Calculated properties

1. NaBa2SbO (space group P4/mmm): DFT-r2SCAN volume 28.7 Å³/atom